Task: estimate the DFT (r2SCAN) result for the (110) surface plane of tetragonal Pd4Te (P-42_1c, No. 114) (thickness t = 7.6 Å).
Answer: calculated band gap 0.00 eV

Q: What does r2SCAN+rVV10 give for a sheet of monoclinic Sn3Se3S (P2_1/m, No. 11) (1 ML)?
A: The mean distance to the nearest neighbour is 2.642 Å, the height between the outermost atoms is 7.404 Å, the lattice constant a is 3.856 Å and the lattice constant b is 10.80 Å.

Task: estimate the MACE-MPA-0 (machine-learned potential) result for trigonal NiRh2 (P-3m1, No. 164).
Answer: formation energy 0.04 eV per atom

Q: What does DFT (LDA) give for tetragonal VO2 (I4/m, No. 87)?
A: The density of states within about 0.4 eV of the Fermi level is 0.520 states/eV per atom, the spin polarisation near the Fermi level is 79.60 % and the largest spin moment on one atom is 0.976 μB.

Task: estimate the vdW-DF result for P substituting for Al in chalcopyrite CuAlS2 (I-42d) (1 in 8) (remark: doubtful: it includes the strain energy of another functional's geometry).
Answer: substitution energy 4.24 eV

Q: What does BEEF-vdW give for the (100) surface plane of monoclinic AlAg2 (C2/c, No. 15) (thickness t = 3.5 Å)?
A: The density of states within about 0.2 eV of the Fermi level is 0.500 states/eV per atom.

Q: What does hybrid DFT (HSE06) give for monoclinic Ga4InAsSb4 (Cm, No. 8)?
A: The calculated widest gap near the Fermi level is 0.672 eV and the calculated gap between filled and empty levels is 0.672 eV.

Q: What does hybrid DFT (HSE06) give for rhombohedral AgPt3Sc4 (R-3m, No. 166)?
A: The density of states within about 0.4 eV of the Fermi level is 0.470 states/eV per atom.